DFT results

HSE predicts that normal Zr-O bond near the interface of a-ZrO2 on a-SiO2 (2.1 Å into the amorphous ZrO2 from interface 1, total charge 0, reaction: Zr-O + H2 → Zr-H + H-O) (remark: one path at one site in one model; not checked against measurements) has a ΔEIS vs. neutral site + H2(g) of 0.08 eV, an energy of the transition state with respect to the neutral site plus free H2 of 2.25 eV and an energy change from the isolated neutral site and gaseous H2 to the final state of 1.91 eV.
scalar-relativistic Hartree-Fock predicts that an isolated system of one neutral nickel atom and one neutral tungsten atom (lowest electronic state found, relative to the separate atoms) (remark: not checked against measurements) has an interaction energy ΔE_int at 0.35 Å of 7394.8 eV, an interaction energy ΔE_int at 0.4 Å of 4975.2 eV, an interaction energy ΔE_int at 0.45 Å of 3466.4 eV, an interaction energy ΔE_int at 0.5 Å of 2482.8 eV, an interaction energy ΔE_int at 0.6 Å of 1330.1 eV and an interaction energy ΔE_int at 0.7 Å of 718.7 eV.
DD-RSH-CAM gives P replacing Hf in baddeleyite-type HfO2 (remark: this method missed its lab check) a (+/-) defect level above the top of the valence band of 3.98 eV and a (+/-) defect level below the bottom of the conduction band of 2.81 eV.
scalar-relativistic MP2 gives an isolated system of one neutral zinc atom and one neutral germanium atom (lowest electronic state found, relative to the separate atoms) (remark: not checked against measurements) an interaction energy ΔE_int at 2 Å of 0.117 eV and an interaction energy ΔE_int at 2.2 Å of -0.317 eV.
rev-vdW-DF2 gives adsorbed CH3I on Ni/Si-terminated NiSi(111) a d(I_ads–Si_surf), shortest of 2.88 angstrom, an adsorbate C–H bond length of 1.09 angstrom and an adsorbate C–I bond length of 2.18 angstrom.
scalar-relativistic LDA gives an isolated pair of neutral Fe and Ta atoms (lowest electronic state found, head-on collision, by centre-of-mass energy) (remark: not checked against measurements; lacks spin-orbit coupling, which matters here) a distance of closest approach r0 at E = 1 eV of 1.469 angstrom, a distance of closest approach r0 at E = 3 eV of 1.435 angstrom, a distance of closest approach r0 at E = 10 eV of 1.350 angstrom, a distance of closest approach r0 at E = 30 eV of 1.219 angstrom and a distance of closest approach r0 at E = 100 eV of 1.025 angstrom.
optB88-vdW//rev-vdW-DF2 predicts that the reaction SiH3Cl* → SiH3* + Cl* on Si-terminated tetragonal MoSi2(112) precovered with 16.9 Si per nm² (1.24 nm² cell) (remark: the same calculation in rev-vdW-DF2 missed its lab check on clean surfaces' barriers; the layer has a lower arrangement that the search missed; the surface itself rearranges; counts from the reactant's rearranged layer) has an apparent activation energy relative to the gas-phase reactant of 0.24 eV.
ωB97X-D3(BJ) predicts that gaseous Hdmap⁺ (doublet, cation of: 1-dimethylamino-2-propanol) has a least positive Hirshfeld partial charge among the CH3 groups of 0.09 e, a highest q_Hirshfeld among the CH3 groups of 0.28 e, a q_Hirshfeld(CH group) of 0.10 e, a q_Hirshfeld(OH group) of -0.02 e, a q_Hirshfeld(CH2 group) of 0.18 e and a Hirshfeld charge q(N) of 0.10 e.
r2SCAN+rVV10//rev-vdW-DF2 gives the reaction Ru(chd)(CO)3* → Ru(chd)(CO)2* + CO* on Ru(0001) precovered with 7.5 O per nm² (1.59 nm² cell, chd: 1,3-cyclohexadiene) (remark: the same calculation in rev-vdW-DF2 missed its lab check on clean surfaces' barriers) an activation energy from the adsorbed reactant of 0.35 eV, an apparent activation energy relative to the gas-phase reactant of -2.73 eV and an ETS(covered) − ETS(clean), both relative to the gas phase of 1.43 eV.
r2SCAN+rVV10 gives a single Ru adatom on one layer of pseudomorphic Ti on Ta(110) (remark: not checked against measurements; the added element's arrangement is assumed) a minimum activation energy for surface diffusion by hopping of 0.518 eV.
binary-encounter-Bethe (BEB) theory on Hartree-Fock orbitals with an ωB97M-V threshold predicts that gaseous BMe3(NH3) (name: amminetrimethylboron) (remark: not checked against measurements) has a kiz (Maxwellian, Te = 2 eV) of 3.9e-16 m³/s, a kiz (Maxwellian, Te = 3 eV) of 3.1e-15 m³/s, a kiz (Maxwellian, Te = 5 eV) of 2e-14 m³/s and a kiz (Maxwellian, Te = 10 eV) of 1e-13 m³/s.
r²SCAN predicts that polar orthorhombic (Pca21) ZrO2 with N on 3.12% of the anion sites and H on 3.12% of the anion sites (stress-free, Zr32O60N2H2 cell) (remark: not checked against measurements) has an a of 5.281 angstrom, a b of 5.072 angstrom and a lattice parameter c of 5.112 angstrom.
harmonic transition-state theory on r2SCAN+rVV10//rev-vdW-DF2 predicts that the AlH3 + CuCl → AlH3Cl + Cu reaction with all species adsorbed on Al-terminated θ-CuAl2(001) (remark: the same calculation in rev-vdW-DF2 missed its lab check on barriers; the surface itself rearranges; the saddle is only one stage's, and another may be higher; DFT didn't follow the whole path) has a lg(k_rev/s⁻¹) at 300 °C, site-normalised, unit coverages of 8.0.
ωB97M-V/SMD//B3LYP-D4 predicts that the second transition state in the aqueous cleavage of the Si-N bond of Si(OSiH3)2(NH2)-NHSiH3 (a cluster model of silicon oxynitride) by F⁻ (3 further explicit waters, etchant at 1 mol/L, associative path; at this point: H transfer) has a Si-N WBO (bond to leaving group) of 0.78, an IAO atomic charge at the Si centre of 1.84 e and a leaving N atom charge (IAO) of -1.17 e.
ωB97M-V//r2SCAN+rVV10 with a CCSD(T) cluster correction gives the etch step (*Si)2(*SiH)SiH + HF(g) + H2O(g) → (*Si)2(*SiH)SiF + H2(g) + H2O(g) (HF replacing H, with H2O as the proton's relay) on (2×1) Si(100) with H on every dimer atom, one each (1.18 nm² cell) (remark: r2SCAN+rVV10 missed its lab check on barriers) an Ea from the adsorbed state of 1.48 eV, a transition state energy with respect to the separated reactants of 0.83 eV, a reverse reaction barrier with the products still adsorbed of 2.16 eV and an overall activation barrier including product desorption (maximum energy increase from any state to a subsequent one) of 1.48 eV.
PBE0-D3(BJ)//ωB97X-D3(BJ) gives the exchange reaction NbCl5(g) + SiH2I2(g) → NbCl4I(g) + SiH2ClI(g) (remark: not checked against measurements) a molar reaction enthalpy ΔrH at T = 298 K of -5.7 kJ mol⁻¹.